Computed values

crystal, space group, method, result
K₃Cl₂I, "P-6m2, hexagonal", DFT (PBEsol), me* 0.41 m_e
ordered AlSe₀.₅S₀.₅, "P-6m2, hexagonal", r2SCAN+D3(BJ), computed minimum vertical band gap 2.764 eV